When LiCa3RuO6 (space group R-3c) is calculated with DFT (r2SCAN), the V_zz(O) is 5.30 ×10²¹ V/m², the asymmetry parameter of the electric field gradient at O is 0.06, the magnitude of C_Q(O) is 3.28 MHz and the position of the highest-frequency peak in the oxygen NQR spectrum is 0.983 MHz. When RaMg2H6 (space group P4/mmm) is calculated with DFT (r2SCAN), the V_zz(Ra) is -11.1 ×10²¹ V/m², the asymmetry parameter of the electric field gradient at Ra is 0.00, the V_zz(Mg) is -0.64 ×10²¹ V/m², the asymmetry parameter of the electric field gradient at Mg is 0.00, the magnitude of C_Q(Mg) is 3.10 MHz and the position of the highest-frequency peak in the magnesium NQR spectrum is 0.929 MHz. We ran DFT (r2SCAN) on Sr2ScMg3Sn4 (space group P-4m2) and found that its V_zz(Sr) is 0.56 ×10²¹ V/m², its asymmetry parameter of the electric field gradient at Sr is 0.90, its magnitude of C_Q(Sr) is 4.10 MHz, its position of the highest-frequency peak in the strontium NQR spectrum is 0.635 MHz, its V_zz(Sc) is 0.07 ×10²¹ V/m² and its asymmetry parameter of the electric field gradient at Sc is 0.00. When MgFeTi4O10 (space group Amm2) is calculated with r2SCAN+U, the V_zz(Mg) is -0.157 ×10²¹ V/m², the asymmetry parameter of the electric field gradient at Mg is 0.09, the magnitude of C_Q(Mg) is 0.755 MHz, the position of the highest-frequency peak in the magnesium NQR spectrum is 0.226 MHz, the V_zz(Fe) is 18.6 ×10²¹ V/m² and the asymmetry parameter of the electric field gradient at Fe is 0.20. We ran DFT (r2SCAN) on Fe2Co5Si (space group Pbam) and found that its V_zz(Fe) is -2.09 ×10²¹ V/m², its asymmetry parameter of the electric field gradient at Fe is 0.34, its V_zz(Si) is -1.02 ×10²¹ V/m² and its asymmetry parameter of the electric field gradient at Si is 0.48. We ran DFT (r2SCAN) on Li2CaLuF8 (space group I-4) and found that its V_zz(Ca) is -1.41 ×10²¹ V/m², its asymmetry parameter of the electric field gradient at Ca is 0.00, its magnitude of C_Q(Ca) is 1.39 MHz, its position of the highest-frequency peak in the calcium NQR spectrum is 0.297 MHz, its V_zz(Lu) is -8.94 ×10²¹ V/m² and its asymmetry parameter of the electric field gradient at Lu is 0.00. We ran r2SCAN+rVV10 on Li2Cd(CO3)2 (space group R-3) and found that its V_zz(Li) is 0.10 ×10²¹ V/m², its asymmetry parameter of the electric field gradient at Li is 0.00, its magnitude of C_Q(Li) is 0.097 MHz, its position of the highest-frequency peak in the lithium NQR spectrum is 0.048 MHz, its V_zz(Cd) is -4.77 ×10²¹ V/m² and its asymmetry parameter of the electric field gradient at Cd is 0.00. When Nb2Fe5AlB2 (space group P4/mbm) is calculated with DFT (r2SCAN), the V_zz(Nb) is -3.92 ×10²¹ V/m², the asymmetry parameter of the electric field gradient at Nb is 0.50, the magnitude of C_Q(Nb) is 30.3 MHz, the position of the highest-frequency peak in the niobium NQR spectrum is 4.95 MHz, the V_zz(Al) is 0.44 ×10²¹ V/m² and the asymmetry parameter of the electric field gradient at Al is 0.00.